Calculated properties

- FeV2Se5 (iron vanadium selenide) (P-1, No. 2): r2SCAN+rVV10 calculated energy gap 0.00 eV
- ZnSO4 (I-4): HSE06 hybrid DFT calculated energy gap 6.66 eV